Simulation summary

With DFT-r2SCAN, we obtain for Nb₂Be₁₇ in #166 a ΔE_f of -0.21 eV atom⁻¹.
With r²SCAN+rVV10, we obtain for ordered Zr₀.₅Ti₀.₅NCl in #11 (spin polarisation off) a ΔE_f of -1.99 eV atom⁻¹.